According to DFT-r2SCAN, AlAs (space group F-43m) (in compression along [110], other stresses relaxed) (remark: past the first instability in r2SCAN) has a volume change (at 14% compressive strain) of -8.7 %, a volume change (at 16% compressive strain) of -10.2 %, a volume change (at 18% compressive strain) of -11.4 %, a volume change (at 19% compressive strain) of -11.7 % and a volume change (at 20% compressive strain) of -12.0 %.

At the DFT-r2SCAN level, tetragonal tantalum trialuminide (space group I4/mmm) (D0₂₂, shear (001)/[010], all other stress components relaxed) shows a volume change (at 21% shear strain) of 3.7 %.

According to DFT-r2SCAN, tetragonal pentatungsten trisilicide (space group I4/mcm) (W5Si3 structure, under uniaxial tensile stress along [110]) has a volume change (at 1% tensile strain) of 0.5 %, a volume change (at 2.5% tensile strain) of 1.1 %, a volume change (at 5% tensile strain) of 2.3 %, a volume change (at 7.5% tensile strain) of 3.4 % and a volume change (at 10% tensile strain) of 4.5 %.

According to DFT-r2SCAN, cubic cobalt disilicide (space group Fm-3m) (cubic fluorite phase, [211] tensile loading, zero lateral and shear stresses) (remark: past the first instability in r2SCAN) has a volume change (at 17.5% tensile strain) of 6.8 %, a volume change (at 20% tensile strain) of 8.3 %, a volume change (at 22.5% tensile strain) of 9.6 %, a volume change (at 25% tensile strain) of 10.6 %, a volume change (at 26.2% tensile strain) of 11.1 % and a volume change (at 27.5% tensile strain) of 11.0 %.

At the DFT-r2SCAN level, CoAl (space group Pm-3m) (in shear on (123) along [-1-11], other stresses relaxed) shows a volume change (at 1.4% shear strain) of 0.0 %, a volume change (at 3.5% shear strain) of 0.1 %, a volume change (at 7% shear strain) of 0.3 %, a volume change (at 10.5% shear strain) of 0.6 %, a volume change (at 14% shear strain) of 1.0 % and a volume change (at 17.5% shear strain) of 1.4 %.

According to DFT-r2SCAN, an ordered alloy with gold at a site fraction x = 1/16 on the tungsten sublattice of wolfram (space group Im-3m) (neutral W15Au supercell, space group Pm-3m, uniaxial tension along [100], transverse stresses relaxed) has a volume change (at 1% tensile strain) of 0.4 %, a volume change (at 2.5% tensile strain) of 0.9 %, a volume change (at 5% tensile strain) of 1.8 %, a volume change (at 7.5% tensile strain) of 2.6 %, a volume change (at 10% tensile strain) of 3.1 % and a volume change (at 12.5% tensile strain) of 3.4 %.

According to DFT-r2SCAN, an ordered alloy with Mn on 1 of 16 Ru sites in Ru (space group P63/mmc) (neutral Ru15Mn cell of symmetry P-6m2, in tension along [0001], other stresses relaxed) has a volume change (at 11.2% tensile strain) of 7.2 %, a volume change (at 12.5% tensile strain) of 7.9 %, a volume change (at 15% tensile strain) of 9.4 % and a volume change (at 17.5% tensile strain) of 10.9 %.

At the DFT-r2SCAN level, cubic potassium tantalum oxide (space group Pm-3m) (cubic perovskite, ideal tensile test along [100], cell free to relax under zero stress in the other components) (remark: past the first instability in r2SCAN) shows a volume change (at 1% tensile strain) of 0.7 %, a volume change (at 2.5% tensile strain) of 1.7 %, a volume change (at 5% tensile strain) of 3.5 %, a volume change (at 7.5% tensile strain) of 5.4 %, a volume change (at 10% tensile strain) of 7.3 % and a volume change (at 12.5% tensile strain) of 9.2 %.